Relaxed structures from a DFT study of these cases:
- a bilayer of WSiGeN4 (N-Ge-N-W-N-Si-N from the bottom) on WSiGeN4 (N-Si-N-W-N-Ge-N from the bottom) in AbBcBbA BcCaCcB stacking; sites lettered from the bottom, anions in capitals
- a bilayer of WSiGeN4 (N-Ge-N-W-N-Si-N from the bottom) on WSiGeN4 (N-Si-N-W-N-Ge-N from the bottom) midway between AbBcBbA BcCaCcB and AbBcBbA CaAbAaC stacking; sites lettered from the bottom, anions in capitals
- a bilayer of WSiGeN4 (N-Ge-N-W-N-Si-N from the bottom) on WSiGeN4 (N-Si-N-W-N-Ge-N from the bottom) in AbBcBbA AbBcBbA stacking; sites lettered from the bottom, anions in capitals
- a bilayer of WSiGeN4 (N-Ge-N-W-N-Si-N from the bottom) on WSiGeN4 (N-Si-N-W-N-Ge-N from the bottom) sliding from AbBcBbA BcCaCcB to AbBcBbA CaAbAaC stacking; sites lettered from the bottom, anions in capitals
- a bilayer of WSiGeN4 (N-Ge-N-W-N-Si-N from the bottom) on WSiGeN4 (N-Si-N-W-N-Ge-N from the bottom) with its upper layer shifted 1/6 of the cell's long diagonal from AbBcBbA AbBcBbA stacking; sites lettered from the bottom, anions in capitals
- a bilayer of WSiGeN4 (N-Ge-N-W-N-Si-N from the bottom) on WSiGeN4 (N-Si-N-W-N-Ge-N from the bottom) with its upper layer shifted 5/12 of the cell's long diagonal from AbBcBbA AbBcBbA stacking; sites lettered from the bottom, anions in capitals

They can include metastable forms, forms that only their symmetry keeps from distorting, and reference structures, such as a clean host or a free molecule. Many lattices were held, and may come from another functional.

A free-standing sheet (2 Ge, 8 N, 2 Si and 2 W atoms), relaxed in r2SCAN+rVV10:
14
Lattice="2.5501 -1.4723 0 2.5501 1.4723 0 0 0 32" pbc="T T F"
N 0 0 7.144
Si 1.7 0 7.617
N 1.7 0 9.354
W 3.4 0 10.594
N 1.7 0 11.83
Ge 1.7 0 13.681
N 0 0 14.304
N 0 0 17.696
Ge 1.7 0 18.319
N 1.7 0 20.17
W 3.4 0 21.406
N 1.7 0 22.646
Si 1.7 0 24.383
N 0 0 24.856

A free-standing sheet (2 Ge, 8 N, 2 Si and 2 W atoms), relaxed in r2SCAN+rVV10 with the layers' lateral shift held:
14
Lattice="2.5501 -1.4723 0 2.5501 1.4723 0 0 0 32" pbc="T T F"
N 0.013 0 7.276
Si 1.713 0 7.749
N 1.707 0 9.486
W 3.405 0 10.726
N 1.703 0 11.962
Ge 1.68 0 13.813
N 5.079 0 14.436
N 0.868 0 17.564
Ge 2.567 0 18.187
N 2.548 0 20.038
W 4.246 0 21.274
N 2.544 0 22.514
Si 2.539 0 24.251
N 0.839 0 24.724

A free-standing sheet (2 Ge, 8 N, 2 Si and 2 W atoms), relaxed in r2SCAN+rVV10:
14
Lattice="2.5501 -1.4723 0 2.5501 1.4723 0 0 0 32" pbc="T T F"
N 0 0 7.416
Si 1.7 0 7.888
N 1.7 0 9.625
W 3.4 0 10.866
N 1.7 0 12.102
Ge 1.7 0 13.952
N 0 0 14.573
N 1.7 0 17.426
Ge 3.4 0 18.048
N 3.4 0 19.899
W 0 0 21.134
N 3.4 0 22.375
Si 3.4 0 24.112
N 1.7 0 24.585

A free-standing sheet (2 Ge, 8 N, 2 Si and 2 W atoms), relaxed in r2SCAN+rVV10 with the layers' lateral shift held:
14
Lattice="2.5501 -1.4723 0 2.5501 1.4723 0 0 0 32" pbc="T T F"
N 5.095 0 7.39
Si 1.695 0 7.863
N 1.697 0 9.6
W 3.398 0 10.84
N 1.699 0 12.076
Ge 1.709 0 13.927
N 0.008 0 14.548
N 2.117 0 17.451
Ge 3.818 0 18.073
N 3.826 0 19.924
W 0.427 0 21.16
N 3.828 0 22.4
Si 3.83 0 24.138
N 2.13 0 24.61

A free-standing sheet (2 Ge, 8 N, 2 Si and 2 W atoms), relaxed in r2SCAN+rVV10 with the layers' lateral shift held:
14
Lattice="2.5501 -1.4723 0 2.5501 1.4723 0 0 0 32" pbc="T T F"
N 0 0 7.37
Si 1.7 0 7.843
N 1.7 0 9.58
W 3.4 0 10.82
N 1.7 0 12.056
Ge 1.702 0 13.906
N 0.001 0 14.528
N 2.551 0 17.472
Ge 4.252 0 18.094
N 4.25 0 19.944
W 0.85 0 21.18
N 4.25 0 22.42
Si 4.25 0 24.157
N 2.55 0 24.63

A free-standing sheet (1 Ge, 4 N, 1 Si and 1 W atoms), relaxed in r2SCAN+rVV10:
7
Lattice="2.5323 -1.4723 0 2.5323 1.4723 0 0 0 22" pbc="T T F"
N 5.06 0 7.412
Si 1.687 0 7.889
N 1.692 0 9.625
W 3.382 0 10.869
N 1.692 0 12.108
Ge 1.687 0 13.958
N 5.059 0 14.589

A free-standing sheet (2 Ge, 8 N, 2 Si and 2 W atoms), relaxed in rev-vdW-DF2:
14
Lattice="2.5625 -1.4794 0 2.5625 1.4794 0 0 0 32" pbc="T T F"
N 0 0 7.08
Si 1.708 0 7.558
N 1.708 0 9.306
W 3.417 0 10.546
N 1.708 0 11.782
Ge 1.708 0 13.647
N 0 0 14.286
N 0 0 17.714
Ge 1.708 0 18.353
N 1.708 0 20.218
W 3.417 0 21.454
N 1.708 0 22.694
Si 1.708 0 24.442
N 0 0 24.92

A free-standing sheet (2 Ge, 8 N, 2 Si and 2 W atoms), relaxed in rev-vdW-DF2 with the layers' lateral shift held:
14
Lattice="2.5625 -1.4794 0 2.5625 1.4794 0 0 0 32" pbc="T T F"
N 0.01 0 7.205
Si 1.718 0 7.683
N 1.714 0 9.431
W 3.421 0 10.671
N 1.711 0 11.907
Ge 1.693 0 13.771
N 5.109 0 14.41
N 0.87 0 17.59
Ge 2.577 0 18.229
N 2.561 0 20.093
W 4.267 0 21.329
N 2.557 0 22.569
Si 2.553 0 24.317
N 0.844 0 24.795

A free-standing sheet (2 Ge, 8 N, 2 Si and 2 W atoms), relaxed in rev-vdW-DF2:
14
Lattice="2.5625 -1.4794 0 2.5625 1.4794 0 0 0 32" pbc="T T F"
N 0 0 7.346
Si 1.708 0 7.824
N 1.708 0 9.572
W 3.417 0 10.812
N 1.708 0 12.048
Ge 1.708 0 13.912
N 0 0 14.549
N 1.708 0 17.45
Ge 3.417 0 18.088
N 3.417 0 19.952
W 0 0 21.188
N 3.417 0 22.428
Si 3.417 0 24.176
N 1.708 0 24.654

A free-standing sheet (2 Ge, 8 N, 2 Si and 2 W atoms), relaxed in rev-vdW-DF2 with the layers' lateral shift held:
14
Lattice="2.5625 -1.4794 0 2.5625 1.4794 0 0 0 32" pbc="T T F"
N 5.12 0 7.327
Si 1.704 0 7.805
N 1.706 0 9.552
W 3.415 0 10.793
N 1.707 0 12.028
Ge 1.716 0 13.893
N 0.007 0 14.53
N 2.129 0 17.47
Ge 3.839 0 18.107
N 3.844 0 19.972
W 0.428 0 21.207
N 3.846 0 22.448
Si 3.847 0 24.196
N 2.139 0 24.673

A free-standing sheet (2 Ge, 8 N, 2 Si and 2 W atoms), relaxed in rev-vdW-DF2 with the layers' lateral shift held:
14
Lattice="2.5625 -1.4794 0 2.5625 1.4794 0 0 0 32" pbc="T T F"
N 0 0 7.3
Si 1.708 0 7.777
N 1.708 0 9.525
W 3.416 0 10.766
N 1.708 0 12.001
Ge 1.71 0 13.866
N 0.001 0 14.504
N 2.563 0 17.496
Ge 4.272 0 18.134
N 4.27 0 19.999
W 0.854 0 21.234
N 4.27 0 22.475
Si 4.27 0 24.223
N 2.562 0 24.7

A free-standing sheet (1 Ge, 4 N, 1 Si and 1 W atoms), relaxed in rev-vdW-DF2:
7
Lattice="2.5445 -1.4794 0 2.5445 1.4794 0 0 0 22" pbc="T T F"
N 5.084 0 7.391
Si 1.695 0 7.873
N 1.7 0 9.62
W 3.398 0 10.863
N 1.7 0 12.102
Ge 1.695 0 13.966
N 5.084 0 14.611

A free-standing sheet (2 Ge, 8 N, 2 Si and 2 W atoms), relaxed in optB86b-vdW:
14
Lattice="2.5612 -1.4787 0 2.5612 1.4787 0 0 0 32" pbc="T T F"
N 0 0 7.097
Si 1.707 0 7.577
N 1.707 0 9.326
W 3.415 0 10.566
N 1.707 0 11.803
Ge 1.707 0 13.666
N 0 0 14.307
N 0 0 17.693
Ge 1.707 0 18.334
N 1.707 0 20.197
W 3.415 0 21.434
N 1.707 0 22.674
Si 1.707 0 24.423
N 0 0 24.903

A free-standing sheet (2 Ge, 8 N, 2 Si and 2 W atoms), relaxed in optB86b-vdW with the layers' lateral shift held:
14
Lattice="2.5612 -1.4787 0 2.5612 1.4787 0 0 0 32" pbc="T T F"
N 0.011 0 7.21
Si 1.718 0 7.691
N 1.713 0 9.439
W 3.419 0 10.68
N 1.71 0 11.916
Ge 1.691 0 13.78
N 5.105 0 14.42
N 0.871 0 17.58
Ge 2.577 0 18.22
N 2.559 0 20.084
W 4.265 0 21.32
N 2.556 0 22.561
Si 2.551 0 24.309
N 0.843 0 24.79

A free-standing sheet (2 Ge, 8 N, 2 Si and 2 W atoms), relaxed in optB86b-vdW:
14
Lattice="2.5612 -1.4787 0 2.5612 1.4787 0 0 0 32" pbc="T T F"
N 0 0 7.354
Si 1.707 0 7.834
N 1.707 0 9.583
W 3.415 0 10.823
N 1.707 0 12.06
Ge 1.707 0 13.923
N 0 0 14.561
N 1.707 0 17.438
Ge 3.415 0 18.077
N 3.415 0 19.941
W 0 0 21.177
N 3.415 0 22.418
Si 3.415 0 24.166
N 1.707 0 24.646

A free-standing sheet (2 Ge, 8 N, 2 Si and 2 W atoms), relaxed in optB86b-vdW with the layers' lateral shift held:
14
Lattice="2.5612 -1.4787 0 2.5612 1.4787 0 0 0 32" pbc="T T F"
N 5.118 0 7.331
Si 1.703 0 7.811
N 1.705 0 9.559
W 3.413 0 10.8
N 1.706 0 12.037
Ge 1.715 0 13.9
N 0.008 0 14.538
N 2.128 0 17.461
Ge 3.836 0 18.1
N 3.842 0 19.964
W 0.428 0 21.2
N 3.844 0 22.441
Si 3.846 0 24.189
N 2.138 0 24.669

A free-standing sheet (2 Ge, 8 N, 2 Si and 2 W atoms), relaxed in optB86b-vdW with the layers' lateral shift held:
14
Lattice="2.5612 -1.4787 0 2.5612 1.4787 0 0 0 32" pbc="T T F"
N -0.001 0 7.306
Si 1.707 0 7.786
N 1.707 0 9.535
W 3.414 0 10.775
N 1.707 0 12.012
Ge 1.709 0 13.875
N 0.001 0 14.514
N 2.562 0 17.486
Ge 4.27 0 18.125
N 4.268 0 19.988
W 0.853 0 21.225
N 4.268 0 22.465
Si 4.268 0 24.214
N 2.561 0 24.694

A free-standing sheet (1 Ge, 4 N, 1 Si and 1 W atoms), relaxed in optB86b-vdW:
7
Lattice="2.5433 -1.4787 0 2.5433 1.4787 0 0 0 22" pbc="T T F"
N 5.082 0 7.389
Si 1.694 0 7.873
N 1.699 0 9.621
W 3.396 0 10.865
N 1.699 0 12.104
Ge 1.694 0 13.967
N 5.081 0 14.613

A free-standing sheet (2 Ge, 8 N, 2 Si and 2 W atoms), relaxed in LDA:
14
Lattice="2.5396 -1.4662 0 2.5396 1.4662 0 0 0 32" pbc="T T F"
N 0 0 7.108
Si 1.693 0 7.579
N 1.693 0 9.314
W 3.386 0 10.54
N 1.693 0 11.763
Ge 1.693 0 13.609
N 0 0 14.23
N 0 0 17.77
Ge 1.693 0 18.391
N 1.693 0 20.237
W 3.386 0 21.46
N 1.693 0 22.686
Si 1.693 0 24.421
N 0 0 24.892

A free-standing sheet (2 Ge, 8 N, 2 Si and 2 W atoms), relaxed in LDA with the layers' lateral shift held:
14
Lattice="2.5396 -1.4662 0 2.5396 1.4662 0 0 0 32" pbc="T T F"
N 0.008 0 7.265
Si 1.701 0 7.736
N 1.697 0 9.471
W 3.389 0 10.697
N 1.695 0 11.92
Ge 1.681 0 13.766
N 5.067 0 14.386
N 0.858 0 17.614
Ge 2.551 0 18.234
N 2.538 0 20.08
W 4.23 0 21.303
N 2.536 0 22.529
Si 2.532 0 24.264
N 0.839 0 24.735

A free-standing sheet (2 Ge, 8 N, 2 Si and 2 W atoms), relaxed in LDA:
14
Lattice="2.5396 -1.4662 0 2.5396 1.4662 0 0 0 32" pbc="T T F"
N 0 0 7.45
Si 1.693 0 7.921
N 1.693 0 9.656
W 3.386 0 10.882
N 1.693 0 12.105
Ge 1.693 0 13.95
N 0 0 14.569
N 1.693 0 17.43
Ge 3.386 0 18.05
N 3.386 0 19.895
W 0 0 21.118
N 3.386 0 22.344
Si 3.386 0 24.079
N 1.693 0 24.55

A free-standing sheet (2 Ge, 8 N, 2 Si and 2 W atoms), relaxed in LDA with the layers' lateral shift held:
14
Lattice="2.5396 -1.4662 0 2.5396 1.4662 0 0 0 32" pbc="T T F"
N 5.075 0 7.418
Si 1.689 0 7.889
N 1.691 0 9.624
W 3.384 0 10.85
N 1.692 0 12.073
Ge 1.7 0 13.918
N 0.007 0 14.537
N 2.111 0 17.462
Ge 3.805 0 18.082
N 3.81 0 19.927
W 0.424 0 21.15
N 3.811 0 22.376
Si 3.813 0 24.112
N 2.12 0 24.582

A free-standing sheet (2 Ge, 8 N, 2 Si and 2 W atoms), relaxed in LDA with the layers' lateral shift held:
14
Lattice="2.5396 -1.4662 0 2.5396 1.4662 0 0 0 32" pbc="T T F"
N 0 0 7.389
Si 1.693 0 7.859
N 1.693 0 9.595
W 3.386 0 10.821
N 1.693 0 12.044
Ge 1.695 0 13.889
N 0.001 0 14.509
N 2.54 0 17.491
Ge 4.234 0 18.111
N 4.232 0 19.956
W 0.846 0 21.179
N 4.232 0 22.405
Si 4.232 0 24.141
N 2.539 0 24.611

A free-standing sheet (1 Ge, 4 N, 1 Si and 1 W atoms), relaxed in LDA:
7
Lattice="2.5218 -1.4662 0 2.5218 1.4662 0 0 0 22" pbc="T T F"
N 5.039 0 7.432
Si 1.68 0 7.907
N 1.685 0 9.642
W 3.368 0 10.871
N 1.685 0 12.097
Ge 1.68 0 13.942
N 5.038 0 14.57

A free-standing sheet (2 Ge, 8 N, 2 Si and 2 W atoms), relaxed in r2SCAN+rVV10 with the layers' lateral shift held:
14
Lattice="2.5501 -1.4723 0 2.5501 1.4723 0 0 0 32" pbc="T T F"
N 2.548 1.459 7.335
Si 1.698 -0.013 7.808
N 1.699 -0.008 9.545
W 3.399 -0.006 10.786
N 1.699 -0.003 12.022
Ge 1.703 0.021 13.872
N 2.553 -1.45 14.495
N 2.553 0.346 17.505
Ge 4.254 0.347 18.128
N 4.249 0.371 19.978
W 0.849 0.374 21.214
N 4.249 0.376 22.455
Si 4.249 0.381 24.192
N 2.548 0.382 24.665
